Simulation summary

TASK on r²SCAN+rVV10 geometries predicts that 2H-WSe2 (P63/mmc) with Re on 4.17% of the W sites (6.7×10²⁰ cm⁻³) (bulk layered crystal, periodic array of neutral dopants, at the undoped r2SCAN+rVV10 lattice, site symmetry mm2, no spin-orbit coupling) (remark: not checked against measurements; another form is close in energy, and other methods may prefer it) has a mean energy of the minority-spin Re d level in the conduction band (above the valence band edge) of 1.68 eV, a bottom of the minority-spin Re d level in the conduction band (above the valence band edge) of 1.55 eV, a top of the minority-spin Re d level in the conduction band (above the valence band edge) of 1.88 eV, an occupancy of the minority-spin Re d resonance in the conduction band of 0.0 % and a share on Re of the minority-spin Re d level in the conduction band of 30 %.